Simulation summary

Task: estimate the r2SCAN+rVV10 result for Hf3Te2 [I4/mmm].
Answer: density 10.60 g/cm³, energy above competing phases -31 meV/atom, cohesive energy 5.72 eV/atom and states at Fermi level 0.38 per eV per atom

Task: estimate the r2SCAN meta-GGA result for Sr₂GeB₂O₇ [P4̄2₁m].
Answer: density 4.56 g/cm³ and cohesive energy 6.05 eV/atom

Task: estimate the r2SCAN+U result for Li₃CrF₆ [P2₁/c].
Answer: density 3.22 g/cm³

Task: estimate the r2SCAN meta-GGA result for SrO₃ [Aea2].
Answer: density 3.95 g/cm³, energy above competing phases 71 meV/atom and cohesive energy 4.09 eV/atom

Task: estimate the r2SCAN meta-GGA result for LaTaO₄ [P2/c].
Answer: density 7.69 g/cm³, energy above competing phases -51 meV/atom and cohesive energy 7.39 eV/atom

Q: What does r2SCAN meta-GGA give for ScZr2C3 [P-3m1]?
A: The density is 5.15 g/cm³, the energy above competing phases is 211 meV/atom, the cohesive energy is 7.03 eV/atom and the states at Fermi level is 0.19 per eV per atom.

Task: estimate the r2SCAN meta-GGA result for Ra₆IrPt₂ [C2/m].
Answer: density 7.42 g/cm³, energy above competing phases 29 meV/atom, cohesive energy 3.48 eV/atom and states at Fermi level 0.46 per eV per atom

Q: What does r2SCAN+rVV10 give for MnAl₂Sb₂Te [P3m1]?
A: The density is 4.47 g/cm³, the energy above competing phases is 31 meV/atom and the cohesive energy is 3.49 eV/atom.

Q: What does r2SCAN+rVV10 give for cubic ZrN?
A: The density is 7.29 g/cm³, the energy above competing phases is 16 meV/atom, the cohesive energy is 7.41 eV/atom and the states at Fermi level is 0.32 per eV per atom.
In the lab, ZrN (Fm-3m) shows a density of 7.09 g/cm³ (fcc) and a cohesive energy of 335 kcal/mol, or 7.26 eV per atom.

Task: estimate the r2SCAN meta-GGA result for Li₃MgZrNb₃W₄O₂₄ [P2].
Answer: density 6.15 g/cm³, energy above competing phases 23 meV/atom and cohesive energy 6.32 eV/atom

Q: What does r2SCAN meta-GGA give for PrPa2Ni3 [Cmcm]?
A: The density is 10.94 g/cm³, the energy above competing phases is 39 meV/atom and the states at Fermi level is 1.06 per eV per atom.

Q: What does rev-vdW-DF2 give for Sn₄Sb₃ [R3̄m]?
A: The density is 6.68 g/cm³, the energy above competing phases is -14 meV/atom and the states at Fermi level is 0.34 per eV per atom.